{"formula": "amorphous HfO2 with 6.7 OH per nm², carrying the product of O-H* + WF6 → O-WF5* + HF", "case": "reaction WF5* + H2 → WHF4* + HF, 1.19 nm² cell, gas at 10 Pa", "xc": "transition-state theory on r²SCAN+rVV10", "remark": "not checked against measurements; one patch of a glass that a learned potential made; the precursor's own reaction is doubtful", "common logarithm of the net per-site reaction rate in s⁻¹ at 150 °C, competition from other reactions ignored": -16.4, "common logarithm of the net per-site reaction rate in s⁻¹ at 250 °C, competition from other reactions ignored": -12.8, "common logarithm of the net per-site reaction rate in s⁻¹ at 350 °C, competition from other reactions ignored": -10.4, "common logarithm of the net per-site reaction rate in s⁻¹ at 450 °C, competition from other reactions ignored": -8.7}